Computed values

compound & symmetry & system & method & remark & result \\
\hline
Si(001)-(2×1) with spectator H adatoms and a single Sb atom buried directly below the reaction site & - & reaction Cl* + H* → HCl(g) (recombinative desorption) at the two atoms of one dimer (Si-Cl and Si-H), 2.36 nm² cell & r2SCAN+rVV10 & this method missed its lab check on barriers & activation barrier 2.02 eV; ΔE‡_rev (adsorbed products) 0.09 eV; overall activation energy, largest rise from any state to a later one, with desorption included 2.07 eV \\
initially bare wurtzite ZnO(10-10), after adsorbing 6.0 HCl per nm² & - & reaction HCl(g) → HCl(surface, split or whole), 1.34 nm² cell & HSE06//r2SCAN+rVV10 & not checked against measurements & average ΔE of reaction over the coverage range from zero to the present coverage -1.77 eV; mean reaction energy between 4.5 nm⁻² and this coverage -0.98 eV \\
Si0.5Ge0.5(100), with OH on each dimer's Si and H on its Ge, on alternate sides of the row, after replacing 2.4 OH per nm² by Cl & - & 1.23 nm² cell & HSE06//r2SCAN+rVV10 & one random arrangement of the alloy; r2SCAN+rVV10 missed its lab check on level shifts & change in the vacuum level from the unmodified surface, with potentials aligned deep in the slab 0.70 eV \\
clean (100)-oriented TiN surface & - & full inhibitor layer of ethanethiol (bound by EtSH → C2H5S* + ½ H2), 1.78 nm² cell, 5.0 molecules per nm² & r2SCAN+rVV10 & this method missed its lab check on layers' densities and losses & mean per-molecule reaction energy (ΔE) -1.32 eV; energy change on re-adsorption of the most loosely bound inhibitor molecule -1.14 eV \\
Ru(0001) with a quarter monolayer of atomic oxygen adsorbed at hcp hollows in a (2×2) arrangement & - & intact adsorbed AlCl3, coverage 0.99 per nm² & r2SCAN on r2SCAN+rVV10 geometries & - & work function Φ of the adsorbate/substrate system 5.91 eV \\
neutral Zn atom interacting with a neutral Zr atom in vacuum & - & lowest electronic state found, relative to the separate atoms & scalar-relativistic LDA & not checked against measurements & potential energy of interaction with the atoms 0.3 Å apart 7726.0 eV; potential energy of interaction with the atoms 0.35 Å apart 5187.2 eV; potential energy of interaction with the atoms 0.4 Å apart 3610.3 eV; potential energy of interaction with the atoms 0.45 Å apart 2567.7 eV; potential energy of interaction with the atoms 0.5 Å apart 1881.6 eV; potential energy of interaction with the atoms 0.6 Å apart 1040.4 eV \\
bare α-Al2O3(0001) & - & C atom (bonded to H and 2 C; one of 5 alike) of intact adsorbed MgCp2, coverage 0.73 per nm² & r2SCAN ΔSCF on r2SCAN+rVV10 geometries & its lab check passed, but had no case like this; partly dissociated, with a bond stretched by over 18% & C 1s core-level binding energy (CLBE, from the surface's pre-adsorption vacuum level, aligned to one measured peak) 288.92 eV \\
hydroxylated monoclinic HfO2(-111) with 2.3 terminal and 2.3 bridging OH/nm² & - & reaction O-H* + GaEt3 → O-GaEt2* + C2H6 (first ligand exchange), 1.31 nm² cell & ωB97M-V//r2SCAN+rVV10 & not checked against measurements; other bonds change too & reaction energy with both reactants and products at infinite separation -2.44 eV; ΔE_rxn from the separated reactants to the adsorbed products, prior to desorption -1.76 eV \\
non-crystalline Al2O3 on the (-201) plane of beta-phase Ga2O3 & - & Ga atom (bonded to 1 H at 1.75 Å and 3 O at 1.79 to 1.83 Å; bonded to the added H; 0.5 Å into the β-Ga2O3 from the interface) at an O vacancy with added H (charge +1; 1.0 Å into the β-Ga2O3 from the interface) in a stack & r2SCAN ΔSCF on HSE06 geometries & atoms' shifts narrowly missed their lab check; one small model of the interface; the glass has partly ordered & Ga 2p BE shift vs. the same atom without the defect 0.80 eV \\
gaseous B2Br4⁺ & - & doublet, cation of: diboron tetrabromide & ωB97X-D3(BJ) & - & Hirshfeld charge q(Br) per atom 0.20 e; Hirshfeld charge q(B) per atom 0.10 e; per-atom Br Hirshfeld spin population 0.15; per-atom B Hirshfeld spin population 0.19 \\
electron-attachment-induced cleavage of vapor-phase GeCl2Br2 into neutral GeCl2Br and the atomic bromine anion & - & - & r2SCAN-D4//ωB97X-D3(BJ) & not checked against measurements & thermodynamic threshold (T = 0 K) -0.25 eV \\
Rh(111) with 1.0 Cl per nm² on its terrace & - & etch step *Rh + *Cl → RhCl(g) (the Rh is an adatom, and takes Cl from the terrace), 0.99 nm² cell & r2SCAN+rVV10 & its electronic state is in doubt; r2SCAN+rVV10's magnetism here may be an artefact & transition-state Bader charge of the reacting Cl atom -0.48 e \\
reaction Si(CH3)(N(C(CH3)(NCH(CH3)2))(CH(CH3)2))* → iPr-amd* + SiCH3* on Cu(111) & - & iPr-amd: N,N'-diisopropylacetamidinate & rev-vdW-DF2 & this method missed its lab check & reaction barrier measured from the adsorbed reactant 0.51 eV \\
amorphous oxide with a metal composition of In:Ga:Zn = 3:1:2 & - & O atom (neighbours Zn at 1.87 Å (which has 3 O), Ga at 1.87 Å (5 O), In at 2.08 Å (5 O); 2.66 Å from the defect) at an O vacancy holding one H (charge +1; as H on metal; the missing O was bonded to 3 In and 1 Zn; nearest metals Zn at 2.0 Å, In at 2.2 Å, In at 2.5 Å, In at 2.5 Å and In at 3.6 Å) & HSE06 ΔSCF on r2SCAN geometries & not checked against measurements; a learned potential made the glass; without the cell's charged background, about 0.2 eV higher per unit of positive charge & E_B(O 1s) − ⟨E_B(O 1s, defect-free film)⟩ 0.06 eV \\
gas-phase dissociative ionization e⁻ + IrMeCl3 → IrCl3⁺ + CH3 + 2 e⁻ & - & - & CCSD(T)//ωB97X-D3(BJ) & not checked against measurements; a ground state's spin is unsure & thermodynamic threshold (T = 0 K) 11.69 eV \\
freestanding (111)-oriented monoclinic ZrO2 (P21/c) thin film with a thickness of 8 cation layers & - & bare & r2SCAN+rVV10 & not checked against measurements & average bond length in cation layer 1 from the surface (averaged over both surfaces) 2.115 Å; average bond length in cation layer 2 from the surface (averaged over both surfaces) 2.139 Å; average bond length in cation layer 3 from the surface (averaged over both surfaces) 2.142 Å; average bond length in cation layer 4 from the surface (averaged over both surfaces) 2.143 Å \\
C & Fd-3m & interstitial C, in its lowest form at each charge & DD-r2SCAN & - & ΔV_rel (q = -1, E_F = E_V) 10.9 Å³; relaxation volume of the defect with charge -1, electron chemical potential at the CBM 10.0 Å³; biaxial strain coefficient of the defect formation energy ((001) plane, tensile positive), lowest value over all orientations, charge state -1, Fermi energy at the valence-band edge -782 meV/%; (dE_f/dε_∥)_max over orientations, (001) biaxial strain, tension positive, q = -1, E_F = E_VBM -146 meV/%; lowest slope of formation energy vs. tensile strain among defect orientations, uniaxial stress along [110], charge -1, Fermi level at the valence band maximum -387 meV/%; max ∂E_form/∂ε for [110] uniaxial stress, tension positive, maximum taken over orientations, charge state q = -1, ε_F = VBM -72 meV/% \\
a-InGaZnO4 (low density, 4.75 g/cc) & - & Zn atom (bonded to 4 O; 3.27 Å from the defect) at an O vacancy (charge +2; the missing O was bonded to 1 In and 2 Ga; nearest metals In at 2.5 Å, Ga at 2.6 Å, Ga at 2.8 Å, Zn at 3.3 Å and Zn at 3.3 Å) & r2SCAN & such values missed their lab check; a learned potential made the glass & electric quadrupole interaction constant C_Q(⁶⁷Zn) 24.7 MHz; asymmetry η_Q of the quadrupole coupling tensor 0.86 \\
wet-etch step in which HF2⁻(aq) cleaves the Si-Si bond of SiH3-SiH3 (cluster model of Si) & - & 3 further explicit waters, etchant at 1 mol/L, associative path & PBE0-D3(BJ)/SMD//B3LYP-D4 & this method missed its lab check; no saddle was found, so a constrained structure stands in for it; in ωB97M-V/SMD it lies below a neighboring minimum, so is no barrier from that side & ΔG‡ of TS2 (Si–Si scission, 25 °C) measured from the separated reactants 98.3 kJ mol⁻¹ \\
Zr occupying an Al site at the coincidence-site-lattice Σ9 (221)[1-10] symmetric tilt boundary in CsCl-type NiAl & - & one solute atom per 0.74 nm² & RPBE & not checked against measurements & ΔE_seg for the lowest-energy segregation site, bulk NiAl substitutional reference (negative = attractive) -0.97 eV \\
H loss from SiH4* to give SiH3* and H* on the Si-terminated (112) facet of tetragonal-phase MoSi2 already carrying 14.5 F adatoms per nm² & - & 1.24 nm² cell & harmonic transition-state theory on rev-vdW-DF2 & this method missed its lab check on clean surfaces' barriers; the surface itself rearranges; the layer rearranges into a higher form than its reference, and a lower one may exist; an adsorbed state may be short-lived; the layer has a lower arrangement that the search missed; the barrier may be too high, as the path starts above the reactants' lowest state; the saddle has no imaginary mode on a rigid slab; may include a further rebuilding of the surface & log10 k_b (s⁻¹ per site, unit coverages) at 300 °C 2.9 \\
rutile TiO2 with 1 La for Ti and 1 Ta for Ti in 8 formula units & - & lowest arrangement found, stress-free, space group P1, the ideal rutile cell's axes a ≤ b & PBEsol & not checked against measurements; the rutile cell is partly reconstructed; undoped rutile TiO2 comes out much too soft; includes local shifts around the defects & polar displacement parallel to a averaged over titanium sites 0.104 Å; average polar displacement of Ti along b 0.104 Å; mean polar off-centring of titanium along the c axis 0.049 Å \\
Ta-doped 2H-MoS2 (P63/mmc) with 2% of Mo sites substituted (3.7×10²⁰ cm⁻³) & - & bulk layered crystal, periodic array of neutral dopants, at the undoped r2SCAN+rVV10 lattice, no spin-orbit coupling & TASK on r2SCAN+rVV10 geometries & the same calculation in HSE06 missed its lab check & hole optical mass in the jellium-doped pure host at equal carrier density 0.753 mₑ; unscreened plasma energy E_p of the host crystal with the same hole density compensated by jellium instead of dopant ions 0.822 eV \\
Si(110), with one F on each top Si atom & - & etch step (*Si)SiF3 + *Si-F → *Si-*Si + SiF4(g) (SiF4 leaving, with a neighbour's F; once the site has reacted with 2 F2), 1.25 nm² cell & r2SCAN+rVV10 & the saddle covers only a later part of the step & Δμ_z per cell (TS − initial surface, z pointing out of the surface) 0.12 e Å; q_Hirshfeld(reacting F, TS) -0.08 e \\